First-principles data

Compound  Symmetry  System  Functional  Change of the net moment by a vacancy [μB]
chalcopyrite ZnGeP2  I-42d  neutral Zn vacancy (V_Zn)  r2SCAN meta-GGA  0.00
In2SbTe  P4/mmm  neutral Te vacancy  r2SCAN+rVV10  0.00
BaPdS2  Cmcm  neutral S vacancy (V_S)  r2SCAN+rVV10  0.00
Sr8Bi3SbTe2  P1  neutral Te vacancy (V_Te)  r2SCAN+rVV10  0.00
La23Pt7Cd4  P63mc  neutral Cd vacancy (V_Cd)  r2SCAN meta-GGA  0.29
Si25C23  P3m1  neutral Si vacancy (V_Si)  r2SCAN meta-GGA  0.00
SrLa7GaAl7O24  R3  neutral O vacancy  r2SCAN meta-GGA  0.00
CsKGe2  P23  neutral K vacancy (V_K)  r2SCAN meta-GGA  0.99
tetragonal LaVO4  -  neutral vanadium vacancy (Vac_V)  r2SCAN meta-GGA  1
CuInSnS4  Imma  neutral In vacancy  r2SCAN meta-GGA  0.99
normal spinel Mg2SnO4  -  neutral O vacancy (V_O)  r2SCAN meta-GGA  0.00
SrLa3Al2Ir2O12  R-3  neutral O vacancy (V_O)  r2SCAN meta-GGA  -0.25
CaCu3Ti2Ta2O12  Pn-3  neutral O vacancy (V_O)  r2SCAN meta-GGA  -2
Ag22Cu8TiTa8MoTe36Se4  P-4  neutral Cu vacancy (V_Cu)  r2SCAN+rVV10  0.00
ScGeSe3  R-3  neutral Se vacancy (V_Se)  r2SCAN+rVV10  0.00
CaIrAs  Pnma  neutral Ca vacancy (V_Ca)  r2SCAN meta-GGA  0.00
alpha-Ta5Si3  I4/mcm  neutral Ta vacancy (V_Ta)  r2SCAN meta-GGA  0.00
ScRe3N6  P6322  neutral N vacancy (V_N)  r2SCAN meta-GGA  1
Ca8MgCd3As4Te6  P3m1  neutral Te vacancy (V_Te)  r2SCAN+rVV10  0.00
BaZrN2  P4/nmm  neutral N vacancy  r2SCAN meta-GGA  0.00
CaVO2  R-3m  neutral vanadium vacancy (Vac_V)  r2SCAN+U  1
K8Sr8PbSn7HBr2Cl36F  P1  neutral Sn vacancy (V_Sn)  r2SCAN meta-GGA  0.00
LuTiN2  R-3m  neutral N vacancy (V_N)  r2SCAN meta-GGA  0.00
Li2MgHfO4  P-4m2  neutral O vacancy (V_O)  r2SCAN meta-GGA  0.00